Computed values

At the BEEF-vdW level, Y substituting for Hf in Hf3VC4 (space group Pm-3m) (1 in 12) shows a density of states within about 0.4 eV of the Fermi energy of 0.349 states/eV per atom.
According to r2SCAN, Mg substituting for Ti (next to 12 Co, 2 Ta and 2 Ti) in Ti2TaMoCo8 (space group Pmm2) (1 in 4) (remark: doubtful) has a density of states within about 0.4 eV of the Fermi energy of 0.973 states/eV per atom, a spin polarization P close to the Fermi level of -27.06 %, a total spin magnetic moment of the cell of 24.03 μ_B and a largest local spin magnetic moment μ_spin of 1.646 μ_B.